DFT results

Task: estimate the transition-state theory on r2SCAN+rVV10 result for the reaction Si-H* + MoOCl4 → Si-(MoOCl4·H)* on 4H-SiC(0001), with one H on each top Si atom (0.98 nm² cell, gas at 10 Pa) (remark: this method missed its lab check on sticking probabilities; on the hexagonally stacked one of this polytype's two terraces).
Answer: lg(k_rev/s⁻¹), T = 250 °C -2.6

Task: estimate the transition-state theory on optB88-vdW//r2SCAN+rVV10 result for the reaction [CH3O]* + Mo(NtBu)2(NMe2)2 → NMe2* + [CH3O]Mo(NtBu)2(NMe2) (Mo(NtBu)2(NMe2)2 = bis(tert-butylimido)bis(dimethylamido)molybdenum) at a full inhibitor layer of trimethoxy(propyl)silane (bound by Si(nPr)(OMe)3 → SiC5H13O2* + CH3O*; 1.7 per nm²) on clean TiN (100) facet (lateral cell area 1.78 nm², under 10 Pa of gas) (remark: not checked against measurements; a higher saddle may lie on the way; an unconfirmed saddle; with estimated vibrations).
Answer: lg(k_rev/s⁻¹), T = 250 °C 4.2 and log10 of the reactive sticking probability at 250 °C -20.5